Crystal & Symmetry & Case & Theory & Result \\
\hline
Cu8Si & #139 & - & r²SCAN+D3(BJ)-ATM & volume 11.4 Å³ per atom \\
Bi3Sn4In4Sb & #215 & - & PET-OMat-S (machine-learned potential) & bulk modulus 34 GPa \\
(10-10) Ga3NiRu2Zr3 surface & #189 & 18.4 Å thick & PBEsol & work function 4.03 eV \\
Ag6AsPSe8 & #6 & - & PBEsol & bulk modulus 45 GPa \\